DFT results

| compound | symmetry | system | method | remark | result |
|---|---|---|---|---|---|
| ordered Ta₀.₂₅Nb₀.₇₅As₀.₂₅P₀.₇₅ | C2, No. 5 | Se(P) center (next to 4 Nb and 2 Ta), x_Se = 8.33% | AM05 | - | calculated gap between filled and empty levels 0.000 eV |
| vanadium monoxide(001) surface | P4/nmm, No. 129 | slab thickness = 4.5 Å | LDA+SOC | doubtful | work function 4.2 eV |
| arsenic trioxide | C2, No. 5 | freestanding sheet, 3 monolayers | rVV10 | - | cleavage energy 0.3 J/m² |
| Ti6PtSn | Pm-3 | Au substituting for Pt, 1 in 4 | r2SCAN+SOC | - | density of states within about 0.4 eV of the Fermi level 1.045 states/eV per atom |